Computed values

Within rVV10, HgPtCl6 [C2/m, monoclinic] is found to have an average electron effective mass of 1.24 m₀.
Within r2SCAN, the (0001) surface of β-Ge3N4 [P63/m] (7.7 Å film) is found to have an electron affinity (EA) of 5.03 eV.
Within rev-vdW-DF2, the (100) facet of Cu2HfS3 [P21/m, monoclinic] (film 18.1 angstroms in thickness) is found to have a calculated band gap of 0.54 eV.
A neutral Al vacancy in ScAlGe [P4/nmm] (24-atom cell, from the pure elements) was studied in r2SCAN+SOC, where its E_form equals 0.40 eV.
A sheet of SnTeS4 [P2/m, monoclinic] (1 monolayer) was studied in LDA, where its ionisation energy equals 6.04 eV.
A (10-11) film of AlB2 (about 10 Å thick, with Ti for the outermost Al) was studied in HSE06, where its calculated band gap equals 0.00 eV.
BiSb3O2S4 [Cm, monoclinic] was studied in r2SCAN (remark: doubtful), where its orientationally averaged effective hole mass (harmonic average) equals 0.904 m₀.
Within MS0, a neutral Ba vacancy (12-fold site) in Ba3Sc2Sb4 [C2/m] (36-atom cell, from the pure elements) (remark: doubtful: it includes the strain energy of another functional's geometry) is found to have an E_form of 3.27 eV.